Calculated properties

## Ti6NbZn5 (space group Cmmm)
r²SCAN results
magnetization M: 0.00 μ_B/atom

## LaSe3 (space group Cmcm)
r²SCAN+rVV10 results
ΔEf: -1.45 eV atom⁻¹

## ZrPtCuSi2 (space group I-4m2)
r²SCAN results
Vzz(Zr): 1.07 ×10²¹ V/m²
EFG asymmetry parameter η at the Zr site: 0.00
absolute value of the nuclear quadrupole coupling constant of zirconium: 4.54 MHz
highest zero-field quadrupole resonance frequency of the Zr nuclei: 1.36 MHz
Vzz(Cu): 1.73 ×10²¹ V/m²
EFG asymmetry parameter η at the Cu site: 0.00

## RbOsCl2F6 (space group Pmmn)
HSE06 results
calculated Eg (direct): 3.70 eV

## calcium hafnate (space group I4/mcm)
r²SCAN results
splitting of the top two valence bands: 0.00 eV

## Ba2TeO5 (space group C2/c)
r²SCAN shifted to the HSE06 gap results
photon energy hν at the 1 per micron onset of direct absorption: 4.70 eV
calculated absorption onset energy minus bandgap: 0.37 eV
photon energy hν at the 10 per micron onset of direct absorption: 5.37 eV
α at 589 nm (direct transitions only): 0.00 per μm
maximum theoretical PV efficiency for a 0.5-micrometer-thick absorber (direct absorption only): 0.0 %

## Ni8GeAs2 (space group C2/m)
r²SCAN results
number of electrons in occupied 3d states per Ni atom: 8.9
Ni 3d-band center vs. EF (occupied states): -1.93 eV
number of electrons in occupied 4s states per Ge atom: 1.5
Ge 4s-band center vs. EF (occupied states): -10.09 eV
number of electrons in occupied 4p states per Ge atom: 3.2
Ge 4p-band center vs. EF (occupied states): -4.65 eV

## HgC4N2H4Br2 (space group Imma)
r²SCAN + SOC results
spin splitting of the valence band: 0.00 meV
valence-band spin-splitting coefficient α: 0.00 eV Å
conduction band spin-splitting energy: 0.00 meV
conduction band spin splitting parameter αc: 0.00 eV Å

## Rb4Ac3NpTe8 (space group R-3m)
r²SCAN+rVV10 results
closest Np–Te contact distance: 3.22 Å
closest Ac–Te contact distance: 3.33 Å
closest Rb–Te contact distance: 3.64 Å

## rhodium diselenide (space group Pnma)
r²SCAN results
ρλ along the worst axis: 199 ×10⁻¹⁶ Ω m²

## GdTe (space group Fm-3m)
r²SCAN+rVV10 results
bulk elastic modulus: 65 GPa

## C6H13Cl2CoN5O4 (space group P-1)
r²SCAN+rVV10 results
ΔE_hull: 184 meV atom⁻¹
atomization energy per atom: 4.35 eV atom⁻¹
theoretical density: 1.97 g/cm^3

## CsHBr2 (space group I4/mcm)
r²SCAN+rVV10 results
V/N: 33.4 Å3/atom

## Ca2TiPt3Ge4 (space group P-4m2)
r²SCAN results
absorptive part of the interband relative permittivity at 3 eV: 8.1
absorptive part of the interband relative permittivity at 5 eV: 7.5

## Ba2LaRh (space group P4/nmm)
r²SCAN results
closest Ba–Rh contact distance: 2.91 Å
closest La–Rh contact distance: 2.91 Å
Ba–Ba nearest-neighbor distance: 4.19 Å

## Na2Sm2PaS6 (space group C2/m)
r²SCAN+rVV10 results
remark: 4f levels left out
calculated band-gap energy: 0.49 eV